First-principles data

* Y2Ir3AuSi4 [P-4m2, no. 115]: r2SCAN free-carrier plasma frequency 4.24 eV, rms band velocity at the Fermi level 5.00 ×10⁵ m/s, product of electrical resistivity ρ and carrier mean free path λ 14.2 ×10⁻¹⁶ Ω m², ħω_p,min 2.17 eV, Drude plasma energy (maximum over directions) 4.96 eV, resistivity–mean free path product along the best axis 10.4 ×10⁻¹⁶ Ω m²
* TbDyO2(CN2) [P3m1]: r²SCAN shifted to the HSE06 gap long-wavelength refractive index 1.95, clamped-ion dielectric permittivity ε(∞) 3.82, refractive index n (λ = 589 nm) 1.99, birefringence in the long-wavelength limit 0.320, birefringence at 589 nm 0.350, Vd 38
* PbMn2F8 [I-42m, no. 121]: r²SCAN+U lead electric field gradient (Vzz) -3.58 ×10²¹ V/m², ηQ(Pb) 0.00, manganese electric field gradient (Vzz) -2.82 ×10²¹ V/m², ηQ(Mn) 0.15, magnitude of the Mn quadrupole coupling constant 22.5 MHz, highest pure quadrupole resonance frequency of manganese 6.72 MHz
* Hf2NbRu3 [P4/mmm]: r2SCAN cell volume per atom 16 Å³ per atom
* LiY(BH4)4 [P-42m, no. 111]: r²SCAN+rVV10 elastic modulus c11 29.1 GPa, elastic modulus c12 14.4 GPa, elastic modulus c13 6.5 GPa, elastic modulus c33 13.2 GPa, elastic modulus c44 -0.2 GPa, elastic modulus c66 16.5 GPa
* Pb2VO2(SeO3)2Cl [P21, no. 4]: r2SCAN average electron effective mass 2.30 m₀
* Mg3FeO6 [R-3, no. 148]: r²SCAN+U (remark: metallic, and in good metals electrons carry most of the heat) bulk/shear modulus ratio 2.85, vl 7.53 km s⁻¹, vt 3.68 km s⁻¹, average acoustic velocity 4.13 km s⁻¹, Debye temperature TD 566 K, lower limit of lattice thermal conductivity 1.8 W/(m K)
* LiBi3O4Br2 [Amm2, no. 38]: r2SCAN calculated minimum direct energy gap 3.37 eV, calculated band gap including spin-orbit coupling 2.31 eV